We ran PBEsol on HSE06 geometries on Ni on Si's site in zinc-blende SiGe (F-43m) (an ordered alloy, charge -1, spin 1/2, about Cs symmetry, nucleus: Si with 4 Ge at 2.40 to 2.42 Å, 3.74 Å from the atom with the most spin, mean of 2 alike) (remark: not the lowest state that a search found; not HSE06's ground state) and found that its site spin magnetisation (Voronoi-cell integration) is 0.017 electrons.
When the Sc_Zr-N_O associate in m-ZrO2 (charge -1, spin 1/2, on the O site with 4 Zr at a mean 2.21 Å, about C1 symmetry, nucleus: Zr with 6 O at 2.09 to 2.25 Å and 1 N at 2.21 Å, 2.21 Å from the atom with the most spin) is calculated with DD-PBE0 on HSE06 geometries (remark: this charge is never the stable one), the site spin magnetisation (Voronoi-cell integration) is -0.008 electrons.
We ran r²SCAN on HSE06 geometries on the point defect Re_Si in 4H-SiC (P63mc) (4H polytype, charge +1, spin 1, on the quasi-cubic site of Si, about C3v symmetry, nucleus: C with 4 Si at 1.87 to 1.90 Å, 4.75 Å from the atom with the most spin, mean of 6 alike) and found that its site spin magnetisation (Voronoi-cell integration) is 0.003 electrons.
When the Ti_Hf-Si_Hf associate in zircon-type HfSiO4 (charge +1, spin 1/2, about C1 symmetry, nucleus: Ti with 7 O at 1.88 to 2.17 Å, part of the defect, 5.41 Å from the atom with the most spin) is calculated with HSE06, the site spin magnetisation (Voronoi-cell integration) is -0.001 electrons.